First-principles data

Cs$_{3}$Tl$_{2}$I$_{3}$Br$_{2}$ in I4/mmm by HSE → computed least direct gap 4.00 eV, computed band gap with spin-orbit coupling 3.52 eV, computed least direct gap with spin-orbit coupling 3.84 eV
YbNiSi$_{2}$ in Cmcm by r²SCAN → permittivity at 633 nm (ε1) 1.0, permittivity at 633 nm (ε2) 10
HoPd2Sn in Fm-3m by r²SCAN → mean Bader charge (Ho) 1.63 e, mean Bader charge (Pd) -0.84 e, mean Bader charge (Sn) 0.05 e
UTl₂Se₂S₂ in Immm by HSE → computed band gap 0.64 eV
FeSb$_{4}$O$_{12}$ in P1 by r²SCAN+U → mean Bader charge (Fe) 1.91 e, mean Bader charge (Sb) 3.14 e, mean Bader charge (O) -1.20 e
K$_{7}$O$_{2}$I$_{2}$Br in I4/mmm by r²SCAN+rVV10 → electron density of states mass 0.38 m_e, effective density of conduction states at 300 K 5.9e+18 per cm³, distance to the next conduction band 0.75 eV, hole mass 2.1 m_e, hole density of states mass 5.3 m_e, effective density of valence states at 300 K 3.1e+20 per cm³
KSbO3-type Bi$_{3}$Ru$_{3}$O$_{11}$ by r²SCAN → electrons per atom (filled shells, O 2p) 4.9, band centre from the Fermi level (filled shells, O 2p) -4.28 eV
C$_{6}$H$_{16}$Cl$_{4}$N$_{2}$Pb in P2$_{1}$/c by r²SCAN+rVV10 → hole mass (along c) 0.44 m_e, hole mass (along b) 0.47 m_e
Ca$_{2}$Ru$_{3}$O$_{8}$ in C2/m by r²SCAN → distance to the next valence band of its spin 0.02 eV
Rb$_{3}$Dy$_{3}$HfSe$_{8}$ in R$\bar{3}$m by HSE (remark: 4f levels left out) → computed least direct gap 2.29 eV, computed band gap with spin-orbit coupling 2.12 eV, computed least direct gap with spin-orbit coupling 2.12 eV
Ir$_{2}$ZnSn in I4/mmm by r²SCAN → interband ε2 (3 eV) 11, interband ε2 (5 eV) 7.7
lautite (CuAsS) in Pnma by r²SCAN → interband ε2 (0.5 eV) 1.8, interband ε2 (0.75 eV) 4.4, interband ε2 (1 eV) 7.3, interband ε2 (1.25 eV) 7.8, interband ε2 (1.5 eV) 7.4, interband ε2 (2 eV) 7.0
La$_{7}$Al in Fm$\bar{3}$m by r²SCAN → volume 33.1 Å³/atom
Sc$_{2}$Mg$_{3}$Ga$_{3}$ in Pm by r²SCAN → unscreened plasma energy of free electrons 4.01 eV, least unscreened plasma energy over polarisations 3.38 eV, lowest plasmon 13.50 eV, plasmonic quality −ε1/ε2 at 633 nm 0.04, sunlight absorbed by an opaque piece 39 %, daylight through a 10 nm film 19 %
TlPbBiCl6 in P-31c by r²SCAN shifted to the HSE06 gap + SOC → refractive index at 589 nm (across c) 2.16, refractive index at 589 nm (along c) 2.13
BaAg$_{4}$As$_{3}$ in P4/mmm by r²SCAN → unscreened plasma energy of free electrons 3.46 eV, least unscreened plasma energy over polarisations 3.38 eV, lowest plasmon 12.59 eV, sunlight absorbed by an opaque piece 58 %, daylight through a 10 nm film 43 %, width of hyperbolic range 0.00 eV